Simulation summary

GaAlSb2 in P-4m2, interstitial W, an ordered alloy
functional: HSE06 hybrid DFT
remark: a lower state may be missing; this method missed its lab check
lowest stable charge state: 0.00 e

lead zirconate titanate 50/50 in R3m, no. 160, substitutional Cr impurity at the Pb site, Wyckoff 3a site, 9-fold coordinated by O, mean neighbour distance 2.77 Å
functional: HSE06 hybrid DFT
remark: a lower state may be missing; a charge may not be stable; the carriers may be the host's own; this method missed its lab check
lowest stable charge state: -2 e

rock-salt PbSe in Fm-3m, C on Pb's site
functional: r2SCAN+rVV10 with HSE06 band edges
remark: a lower state may be missing; a further charge may be stable; this method missed its lab check
lowest stable charge state: 0.00 e

InAl7N8 in Cm, Pt on In's site, an ordered alloy
functional: r2SCAN with HSE06 band edges
lowest stable charge state: -3 e

wurtzite beryllium monoxide, Ar in an interstitial position
functional: r2SCAN with HSE06 band edges
remark: the carriers may be the host's own; a lower state may be missing; a further charge may be stable; a charge may not be stable
lowest stable charge state: -4 e

Al$_{8}$SbAs$_{7}$ in F-43m, no. 216, substitutional Pd impurity at the Al site, ordered alloy, 16e site, 3 As + 1 Sb neighbours at a mean 2.49 Å
functional: HSE06 hybrid DFT
remark: a charge may not be stable
lowest stable charge state: -2 e

rhombohedral lanthanum aluminium oxide, substitutional Au impurity at the La site
functional: r2SCAN with HSE06 band edges
remark: a charge may not be stable; a further charge may be stable
lowest stable charge state: -4 e

Mg3CdTe4 in P-43m, Sn on Mg's site, an ordered alloy
functional: DD-RSH-CAM
remark: a charge may not be stable
lowest stable charge state: -2 e

zinc blende aluminum monophosphide, substitutional Re impurity at the Al site
functional: DD-RSH-CAM
remark: a charge may not be stable
lowest stable charge state: -1 e

InAlP$_{2}$ in P-4m2, no. 115, substitutional Ir impurity at the In site
functional: DD-RSH-CAM
lowest stable charge state: -2 e

magnesium aluminium oxide spinel, Ni in an interstitial position
functional: HSE06 hybrid DFT
remark: a lower state may be missing; a charge may not be stable; this method missed its lab check
lowest stable charge state: -2 e

silicon carbodiimide nitride in Aea2, no. 41, substitutional Bi impurity at the Si site
functional: HSE06 hybrid DFT
remark: a charge may not be stable; a further charge may be stable; the carriers may be the host's own; this method missed its lab check
lowest stable charge state: -3 e